When unstrained ZnSe (F-43m) is measured, the band gap is 2.69 eV (direct). When zinc-blende ZnSe (F-43m) (+1% uniaxial strain along [110], other dimensions held) is calculated with HSE12s, the computed minimum direct band gap is 2.555 eV.